Calculated properties

1. NaYAsBr in P4/mmm: TPSS density of states within about 0.4 eV of the Fermi level 0.031 states/eV per atom
2. In₂Ga₄P₃Sb₃ in Pmm2, Zn substitutional on Ga (next to 4 Sb), 1 in every 8 substituted: DFT (r2SCAN) density of states within about 0.4 eV of the Fermi level 0.106 states/eV per atom
3. C40 HfSn₂: DFT (PBEsol) density of states within about 0.4 eV of the Fermi level 0.410 states/eV per atom
4. WTiSiGe in Pmm2: DFT (r2SCAN) density of states within about 0.4 eV of the Fermi level 0.414 states/eV per atom
5. PbSiGe₂ in Pmn2₁, neutral Pb-site vacancy, 32 atoms per supercell: r2SCAN+rVV10+SOC density of states within about 0.4 eV of the Fermi level 0.240 states/eV per atom
6. Hf₅TiCr₂N₈ in I4/mmm: vdW-DF2 density of states within about 0.4 eV of the Fermi level 0.371 states/eV per atom, spin polarisation near the Fermi level 10.02 %, largest spin moment on one atom 2.766 μB
7. spinel LiTi₂O₄: GFN1-xTB (tight binding) density of states within about 0.4 eV of the Fermi level 0.500 states/eV per atom
8. TiNbB₂ in Amm2, Ta substitutional on Ti, 1 in every 7 substituted: DFT (r2SCAN) density of states within about 0.4 eV of the Fermi level 0.348 states/eV per atom
9. Sn3Si4 in R3m, Al substituting for Si (site 1 of 8), 4.17% Al: DFT (PBEsol) density of states within about 0.4 eV of the Fermi level 0.182 states/eV per atom
10. cubic Laves phase ZrFe₂, Ta substitutional on Zr, 25% Ta doping: DFT (LDA) density of states within about 0.4 eV of the Fermi level 1.310 states/eV per atom, spin polarisation near the Fermi level -15.34 %, net spin moment of the cell 8.392 μB, largest spin moment on one atom 1.222 μB
11. Sc in Fm3̄m, substitutional Ta, 1 in every 27 substituted: DFT (r2SCAN) density of states within about 0.4 eV of the Fermi level 1.643 states/eV per atom
12. Mo₃NbS₈ in P6̄m2, P substitutional on S (site 4 of 4), 4.17% P doping: PBE+D3(BJ) (remark: doubtful) density of states within about 0.4 eV of the Fermi level 0.269 states/eV per atom
13. YLaSb2Te2 in P4mm: DFT (PBEsol) (remark: doubtful) density of states within about 0.4 eV of the Fermi level 0.216 states/eV per atom
14. HfWN₂ in P6̄m2, Cr substitutional on W, 1 in every 9 substituted: DFT (PBEsol) density of states within about 0.4 eV of the Fermi level 0.239 states/eV per atom, spin polarisation near the Fermi level 20.34 %, net spin moment of the cell 0.778 μB, largest spin moment on one atom 0.632 μB
15. Fe₂As in P4/nmm, Ni substitutional on Fe (12-fold site), 1 in every 16 substituted: DFT (PBEsol) density of states within about 0.4 eV of the Fermi level 0.956 states/eV per atom, spin polarisation near the Fermi level -50.51 %, net spin moment of the cell 22.97 μB, largest spin moment on one atom 2.078 μB
16. Rh, neutral interstitial O atom, 27 atoms per supercell: DFT (PBEsol) density of states within about 0.4 eV of the Fermi level 1.405 states/eV per atom